Computed values

Crystal & Symmetry & System & Functional & E_strained − E_unstrained [meV per atom] & Uniaxial stress (tension positive) [GPa] \\
\hline
Br4HfI2Rb2 & C2/m, #12 & uniaxial strain ∥ [010]: -1.2% & PBEsol & 0.277 & -0.207 \\